Simulation summary

compound  symmetry  case  method  remark  result
homogeneous gas reaction TiI4 + SiH3 → TiI3 + SiH3I (abstraction route)  -  -  ωB97X-D3(BJ)  -  reaction entropy at 298 K and 1 bar 25.4 J/(mol K); zero-point contribution to the reaction enthalpy 8.1 kJ/mol
gas-phase dissociation EtPO3H2 → CH3CHP(O)(OH)2 + H  -  parent molecule: ethylphosphonic acid  PBE0-D3(BJ)//ωB97X-D3(BJ)  not checked against measurements  bond dissociation energy at 0 K 4.04 eV
Si-terminated C54 TiSi2(111) slab with Hf substituted at one Si site 4.4 Å below the surface  -  axis convention a < b < c  BEEF-vdW on rescaled rev-vdW-DF2 geometries  the same calculation in rev-vdW-DF2 missed its lab check on pure metals; the clean surface is partly reconstructed  substitution energy (Hf taken from solid Hf, Si returned to solid Si) 1.25 eV
hydroxylated bixbyite In2O3(111), with 3.4 bridging OH per nm²  -  surface In atom (bonded to 5 O, and to O of the adsorbate; 1.7 Å below the adsorbate-free surface's top heavy atom; one of 3 alike) beside the adsorbed product of the step OH* + MeSO3H → O3SMe* + H2O, coverage 0.56 per nm²  r2SCAN ΔSCF on r2SCAN+rVV10 geometries  its lab check passed, but had no case like this; its calibration, in a metal, may not carry over; the product may have lower forms  core-level In 3d5/2 binding energy (from the vacuum level of the adsorbate-free surface, calibrated to one measured line) 448.62 eV
amorphous InGaZnO4  -  O atom (bonded to 3 In and 1 Zn; 2.74 Å from the defect) at interstitial H (charge +1; as a hydroxyl; nearest metals Zn at 2.3 Å, Zn at 2.5 Å, In at 2.5 Å, In at 2.6 Å and In at 2.8 Å)  HSE06 on r2SCAN geometries  such values missed their lab check; a learned potential made the glass  quadrupole coupling C_Q of ¹⁷O -2.98 MHz
fluorinated monoclinic HfO2(001), with 7.6 bridging F per nm²  -  recoil ejection of F from the surface, outermost F atom with 2 F-Hf bonds to the surface, recoil along the outward surface normal, 1.06 nm² cell, 0 K  r2SCAN molecular dynamics  not checked against measurements; the fragment may still share charge with the slab where its flight was stopped  outward kinetic energy left to the F once it has escaped (estimated after a recoil of 8.735 eV) 0.50 eV
the aqueous cleavage of the Si-O bond of Si(OH)3-OB(OH)3⁻ (a cluster model of borosilicate glass) by F⁻  -  3 further explicit waters, etchant at 1 mol/L, an alternative to the lowest path found, associative path  PBE0-D3(BJ)/SMD//B3LYP-D4  this method missed its lab check; continuum solvation is poor at so high a charge  Gibbs energy barrier at 25 °C (largest rise from the reactants or any minimum reached first) 85.4 kJ/mol
the gas-phase dissociative ionization e⁻ + SbHCl → SbH⁺ + Cl + 2 e⁻  -  -  r2SCAN-D4//ωB97X-D3(BJ)  not checked against measurements  thermochemical threshold energy at 0 K 12.02 eV
amorphous SiO2 with 4.1 OH per nm²  -  C atom (in C4H10O2Si; bonded to 2 H, O and C; one of 2 alike) of the adsorbed product of the step O-H* + O-Si(OEt)3* → (O)2Si(OEt)2* + EtOH (earlier: Si(OEt)4 binds at O-H and loses OEt as EtOH), coverage 0.69 per nm²  r2SCAN on r2SCAN+rVV10 geometries  one small patch, and a learned potential made the glass; the surface is metastable, as it has a lower form; the product may have lower forms  Bader charge of C (ground state) 0.43 e; Bader charge of C (with the core hole, counting its charge) -0.57 e; adsorbate's gain of Bader electrons with the core hole (which overstates the charge transfer) 0.09
β-Si3N4  P63/m  B on Si's site next to P on Si's site, in its lowest form at each charge  DD-r2SCAN  the supercell may bias an open shell's anisotropy; not checked against measurements  lowest principal value of the elastic dipole (positive if it expands the crystal) (charge +1, Fermi level at the valence band top) -22.1 eV; middle principal value of the elastic dipole (positive if it expands the crystal) (charge +1, Fermi level at the valence band top) -13.4 eV; highest principal value of the elastic dipole (positive if it expands the crystal) (charge +1, Fermi level at the valence band top) -12.4 eV
a-HfO2/a-In3GaZn2O8 stack  -  Hf atom (bonded to 7 O at 2.05 to 2.37 Å; 1.4 Å into the amorphous HfO2 from the interface) in a stack  DFT-HSE06  one small model of the interface  intrinsic-atomic-orbital (IAO) charge of Hf (ground state) 1.57 e
SiH3SiHSiH3(ads) → SiH3SiH(ads) + SiH3(ads) on Si-terminated t-WSi2(112)  -  -  harmonic transition-state theory on rev-vdW-DF2  this method missed its lab check on barriers; no saddle, as the path falls straight to the products  log10 of the forward rate constant in s⁻¹ (200 °C) 8.1; log10 of the forward rate constant in s⁻¹ (300 °C) 8.8; log10 of the forward rate constant in s⁻¹ (400 °C) 9.2; log10 of the backward rate constant in s⁻¹ (300 °C, per site at unit coverages) 4.1
TaNiGe  Pnma  r2SCAN structure, axes b < a < c  r2SCAN + Boltzmann transport with a constant mean free path  not checked against measurements  transverse orbital magnetoresistance Δρ/ρ (averaged over three axes, with field times mean free path at 100 T nm) 1.5 %; transverse orbital magnetoresistance Δρ/ρ (averaged over three axes, with field times mean free path at 1000 T nm) 36 %; longitudinal orbital magnetoresistance Δρ/ρ (averaged over three axes, with field times mean free path at 100 T nm) 0.86 %; longitudinal orbital magnetoresistance Δρ/ρ (averaged over three axes, with field times mean free path at 1000 T nm) 19 %
sandwich of non-crystalline HfO2 between TiN(001) slabs (oxygen content raised by 5.2 atoms per nm²)  -  Hf atom (bonded to 7 O at 2.05 to 2.40 Å; 2.5 Å from the defect's centre; 3.5 Å into the amorphous HfO2 from the electrode's outer plane) at an O vacancy (2.1 Å into the amorphous HfO2 from the electrode's outer plane) in a stack  PBEsol ΔSCF on r2SCAN geometries  atoms' shifts narrowly missed their lab check; one small model of the interface; the stack has a lower, rebuilt form; the shift's zero is unsure by a few tenths of an eV; the frozen core made Hf's shifts 21% too large in test molecules  core-level Hf 4f binding-energy shift (relative to the mean line 3 to 5.5 Å from the metal in the amorphous HfO2 without the defect) 0.49 eV; initial-state part of the Hf 4f shift (relative to the mean line 3 to 5.5 Å from the metal in the amorphous HfO2 without the defect) 0.70 eV; final-state (screening) part of the Hf 4f shift (relative to the mean line 3 to 5.5 Å from the metal in the amorphous HfO2 without the defect) -0.21 eV
solid Ga2(C7H10F6NO2)2(Me)4 (C7H10F6NO2 has SMILES COCCNCC([O-])(C(F)(F)F)C(F)(F)F)  -  molecular crystal, sp. gr. P21/c, Z(primitive) = 2, assumed isotypic with the In analogue  rev-vdW-DF2  the molecule's bonds changed as the crystal relaxed, so its structure may be wrong  mean Ga-O bond length 2.501 Å; mean Ga-C bond length 1.967 Å; mean Ga-N bond length 2.157 Å; shortest intermolecular C-H contact 2.54 Å; shortest intermolecular O-H contact 2.42 Å; shortest intermolecular F-H contact 2.47 Å
CH3NH2 adsorbed on NiAl(110) exposing both Al and Ni atoms  -  -  optB88-vdW//rev-vdW-DF2  the same calculation in rev-vdW-DF2 missed its lab check  adsorption energy (negative if bound) -1.11 eV; formation energy (against CH4(g), NH3(g) and H2(g)) -0.08 eV
the gas-phase dissociative electron attachment e⁻ + SnH2Et → SnHEt⁻ + H  -  -  ωB97M-V//ωB97X-D3(BJ)  not checked against measurements  thermochemical threshold energy at 0 K 1.07 eV
aqueous cleavage of the Si-Si bond of SiH2-SiH2 in the ring SiH2(SiH2)3 (a cluster model of amorphous silicon) by HF  -  3 extra explicit H2O, [etchant] = 1 M, associative pathway  DLPNO-CCSD(T)/CBS//B3LYP-D4 plus ωB97M-V/SMD solvation  this method missed its lab check; the change with temperature is unreliable  log10 of the Eyring rate per bond in s⁻¹ (80 °C, 1 mol/L of etchant) -1.4
a-Si2N2O  -  reaction Si-O + HCl → Si-Cl + H-O of one molecule with one Si-O bond, product state for one representative 1.63 Å bond, attacked Si coordinated to 2 O and 2 N, leaving O coordinated to 2 Si at 135° to that bond  r2SCAN+rVV10  a learned potential made the glass; the molecule splits at another bond first  distance from the attacked Si to the leaving O 2.87 Å; distance from the attacked Si to the molecule's Cl 2.02 Å; distance from the molecule's Cl to the transferred H 3.16 Å; distance from the leaving O to the transferred H 0.98 Å
YAu2  I4/mmm  r2SCAN structure  HSE06 + Boltzmann transport with a constant mean free path  not checked against measurements  transverse orbital magnetoresistance Δρ/ρ (averaged over three axes, with field times mean free path at 100 T nm) 0.43 %; transverse orbital magnetoresistance Δρ/ρ (averaged over three axes, with field times mean free path at 1000 T nm) 20 %; longitudinal orbital magnetoresistance Δρ/ρ (averaged over three axes, with field times mean free path at 100 T nm) 0.24 %; longitudinal orbital magnetoresistance Δρ/ρ (averaged over three axes, with field times mean free path at 1000 T nm) 11 %
[Ti(NH3)(H2O)5]3+ (solvent: water)  -  octahedral, spin multiplicity 2  B3LYP-D4/C-PCM with no outer waters  -  highest harmonic wavenumber 3809 cm-1
bare TiN(100)  -  reaction [C2H3O2]* + RuCp2 → C5H5* + [C2H3O2]Ru(C5H5)* (RuCp2 = bis(cyclopentadienyl)ruthenium) at a full inhibitor layer of acetic acid (bound by AcOH → C2H3O2* + ½ H2; 5.6 per nm²), 1.78 nm² cell, gas at 10 Pa  transition-state theory on optB88-vdW//r2SCAN+rVV10  not checked against measurements; from a constrained structure, not a true saddle; the final products' energy is unknown; with estimated vibrations  log10 of the net rate per site in s⁻¹, ignoring competing reactions (150 °C) -39.9; log10 of the net rate per site in s⁻¹, ignoring competing reactions (250 °C) -32.2; log10 of the net rate per site in s⁻¹, ignoring competing reactions (350 °C) -27.0
elementary step *CNH → *CN + *H on the Ni/Si-terminated (010) facet of NiSi in the cell setting with b < a < c  -  -  harmonic transition-state theory on r2SCAN+rVV10//rev-vdW-DF2  the same calculation in rev-vdW-DF2 missed its lab check on barriers  log10 of the forward rate constant in s⁻¹ (200 °C) 5.0; log10 of the forward rate constant in s⁻¹ (300 °C) 6.4; log10 of the forward rate constant in s⁻¹ (400 °C) 7.4; log10 of the backward rate constant in s⁻¹ (300 °C, per site at unit coverages) 3.1
alpha-Al2O3  -  Au interstitial (Au(i)), spin-polarized, total moment 0 μB at charge state +1 and 1 μB at charge state 0, not the lowest-energy structure but a metastable one at charge state 0  DD-r2SCAN  one charge is never the lowest (negative U); it has rearranged away from the named sites; such values missed their lab check  vertical photoionization energy (electron release from charge 0) 4.02 eV; vertical emission energy if radiative (hole capture at charge 0) 6.13 eV